Computed values

With MACE-MPA-0 (machine-learned potential), we obtain for AgAl<sub>3</sub>Ni<sub>2</sub> [P3m1] a Hill shear modulus of 36.70 GPa, a modulus of elasticity (Hill average) of 98.43 GPa, a C<sub>11</sub> of 138.2 GPa, a C<sub>12</sub> of 80.84 GPa, a C<sub>13</sub> of 69.78 GPa and a C<sub>33</sub> of 226.4 GPa.
Calculations on CoCu<sub>2</sub>Hf<sub>2</sub>IrSc<sub>2</sub> [P-4m2] with PET-OMat-S (machine-learned potential) yield a Hill shear modulus of 46.65 GPa, a modulus of elasticity (Hill average) of 125.3 GPa, a C<sub>11</sub> of 204.1 GPa, a C<sub>12</sub> of 81.98 GPa, a C<sub>13</sub> of 112.2 GPa and a C<sub>33</sub> of 176.8 GPa.
Calculations on Sn<sub>2</sub>Ta<sub>3</sub>Zr [Fmm2] with PET-OMAD-S (machine-learned potential) yield a Hill shear modulus of 58.54 GPa, a modulus of elasticity (Hill average) of 155.3 GPa, a Hill-averaged Poisson ratio of 0.327, a polycrystalline longitudinal sound velocity of 4.325 km/s, a speed of sound (shear waves, polycrystal) of 2.194 km/s and a Debye temperature from elastic constants of 270.5 K.
With r²SCAN, we obtain for C<sub>4</sub>Si<sub>3</sub>Zr [Amm2] (in the unit cell of TiSi<sub>3</sub>C<sub>4</sub>) a Hill shear modulus of 88.05 GPa, a modulus of elasticity (Hill average) of 236.2 GPa, a Hill-averaged Poisson ratio of 0.341, a polycrystalline longitudinal sound velocity of 9.316 km/s and a speed of sound (shear waves, polycrystal) of 4.575 km/s.
With rVV10, we obtain for C10H8ClNO2S [P-1] a Hill shear modulus of 4.17 GPa, a modulus of elasticity (Hill average) of 11.20 GPa and a Hill-averaged Poisson ratio of 0.344.
Calculations on Ga<sub>5</sub>GeY<sub>4</sub> [C2/m] with PET-MAD-S 1.6 (machine-learned potential) yield a Hill shear modulus of 37.92 GPa, a modulus of elasticity (Hill average) of 95.66 GPa, a Hill-averaged Poisson ratio of 0.261, a polycrystalline longitudinal sound velocity of 4.422 km/s, a speed of sound (shear waves, polycrystal) of 2.514 km/s and a Debye temperature from elastic constants of 299.2 K.
With MACE-MPA-0 (machine-learned potential), we obtain for GeO<sub>4</sub>Zr [P2<sub>1</sub>/c] a Hill shear modulus of 94.74 GPa, a modulus of elasticity (Hill average) of 242.6 GPa, a Hill-averaged Poisson ratio of 0.280, a polycrystalline longitudinal sound velocity of 7.503 km/s, a speed of sound (shear waves, polycrystal) of 4.145 km/s and a Debye temperature from elastic constants of 610.3 K.
With SevenNet-l3i5 (machine-learned potential), we obtain for Al<sub>5</sub>Hf<sub>3</sub> [Pmmm] a Hill shear modulus of 34.37 GPa, a modulus of elasticity (Hill average) of 93.32 GPa, a Hill-averaged Poisson ratio of 0.357, a polycrystalline longitudinal sound velocity of 4.495 km/s, a speed of sound (shear waves, polycrystal) of 2.117 km/s and a Debye temperature from elastic constants of 270.0 K.
Calculations on BiTaO4 [Cmc21] with GGA-PBEsol yield a Hill shear modulus of 60.34 GPa, a modulus of elasticity (Hill average) of 144.9 GPa, a Hill-averaged Poisson ratio of 0.201, a polycrystalline longitudinal sound velocity of 4.204 km/s and a speed of sound (shear waves, polycrystal) of 2.573 km/s.
Calculations on Pb<sub>2</sub>SrTe<sub>3</sub> [Immm] with PET-OMat-S (machine-learned potential) yield a Hill shear modulus of 19.48 GPa, a modulus of elasticity (Hill average) of 49.43 GPa, a Hill-averaged Poisson ratio of 0.269, a polycrystalline longitudinal sound velocity of 3.026 km/s, a speed of sound (shear waves, polycrystal) of 1.701 km/s and a Debye temperature from elastic constants of 170.1 K.
Calculations on Sc3CrN [Pm-3m] with PET-OMat-S (machine-learned potential) (remark: not the ground state) yield a Hill shear modulus of 57.19 GPa, a modulus of elasticity (Hill average) of 149.1 GPa, a C<sub>11</sub> of 188.5 GPa, a C<sub>12</sub> of 95.85 GPa, a C<sub>44</sub> of 65.86 GPa and a Hill-averaged Poisson ratio of 0.304.
Calculations on Co<sub>5</sub>Ru<sub>4</sub> [I4/mmm] with PET-OMat-S (machine-learned potential) yield a Hill shear modulus of 133.0 GPa, a modulus of elasticity (Hill average) of 319.9 GPa, a C<sub>11</sub> of 416.0 GPa, a C<sub>12</sub> of 23.85 GPa, a C<sub>13</sub> of 116.0 GPa and a C<sub>33</sub> of 276.1 GPa.
Calculations on Al5InNP3As2 [Pm] with GFN1-xTB (tight binding) yield a Hill shear modulus of 25.52 GPa, a modulus of elasticity (Hill average) of 67.93 GPa, a Hill-averaged Poisson ratio of 0.331, a hardness (Vickers, empirical estimate) of 3.853 GPa, a polycrystalline longitudinal sound velocity of 5.450 km/s and a speed of sound (shear waves, polycrystal) of 2.738 km/s.
With MACE-MPA-0 (machine-learned potential), we obtain for AlAu<sub>6</sub>Ni [P4/mmm] a Hill shear modulus of 24.36 GPa, a modulus of elasticity (Hill average) of 68.95 GPa, a C<sub>11</sub> of 160.8 GPa, a C<sub>12</sub> of 120.3 GPa, a C<sub>13</sub> of 125.0 GPa and a C<sub>33</sub> of 157.3 GPa.
Calculations on Co<sub>3</sub>InSc<sub>2</sub> [P6<sub>3</sub>/mmc] with PET-OMat-S (machine-learned potential) (remark: doubtful: it relaxed to a cell whose proportions differ from the given one's by over 8%) yield a Hill shear modulus of 28.86 GPa, a modulus of elasticity (Hill average) of 79.79 GPa, a C<sub>11</sub> of 173.9 GPa, a C<sub>12</sub> of 70.60 GPa, a C<sub>13</sub> of 86.96 GPa and a C<sub>33</sub> of 182.7 GPa.
Calculations on NbO<sub>8</sub>Rb<sub>3</sub> [I-42m] with GGA-PBEsol yield a Hill shear modulus of 14.26 GPa, a modulus of elasticity (Hill average) of 37.18 GPa, a C<sub>11</sub> of 73.89 GPa, a C<sub>12</sub> of 23.58 GPa and a C<sub>13</sub> of 15.21 GPa.